DFT results

Formula & Space group & System & Theory & Remark & Result \\
\hline
gas-phase DEA reaction WO2(OH)2 + e⁻ → WO(OH)2⁻ + O & - & - & CCSD(T)//ωB97X-D3(BJ) & not checked against measurements & thermochemical threshold energy at 0 K 6.07 eV \\
reaction Rh(Me-amd)(CO)* → Rh(CO)* + Me-amd* on Si-terminated MnP-type RhSi(011) (axes b < a < c) & - & Me-amd: N,N'-dimethylacetamidinate & RPBE//rev-vdW-DF2 & this method puts whole depositions too far uphill & reaction energy (each species adsorbed separately) -0.26 eV \\
one N atom replacing one O atom in amorphous In-Ga-Zn oxide (In:Ga:Zn atomic ratio 2:3:1) & - & O site, originally CN = 4 with r(O–Ga) = 1.87, 2.04 Å and r(O–In) = 2.26, 2.41 Å, EC − EF = 0, w.r.t. ½N2 and ½O2 & HISS & a learned potential made the glass; not checked against measurements, and a related check on crystals missed; a single hole may be bound too weakly; one site in one model; may include the glass's own relaxation & formation energy (charge 0) 4.83 eV \\
AlIr & Pm-3m & free-standing 1.33 nm diameter [111] nanowire, Al27Ir27 per period, 54 atoms in total & PBEsol on rescaled r2SCAN geometries & functionals differ widely on its moments; its moments gain little, and may vanish with more k-points & density of states at the Fermi level 0.649 states/(eV atom) \\